calcium lead selenide Ca3PbSe4 (#47) | MS-PBEl | formation energy: -1.67 eV atom⁻¹
Ag2InGaSSe3 (#1) | PET-OMAD-S (machine-learned potential) | polycrystalline transverse sound velocity: 1.679 km s⁻¹ | ΘD (elastic): 193.0 K
CrNiAuPd (Pmmm) | PBEsol | DOS within ~0.4 eV of EF: 1.004 states/eV per atom | spin polarization around the Fermi energy: 75.67 % | maximum phonon frequency at Γ (simulation cell): 264.9 1/cm | largest local magnetic moment (spin contribution): 3.015 μ_B | ΔH_mix relative to CrAu2Pd (P4/mmm) and CrNi2Pd (P4/mmm): 36.54 meV per atom
strontium magnesium oxide Sr5MgO6 (#12) | rigid-ion Morse (force field) | atomic volume: 15.8 Å^3/atom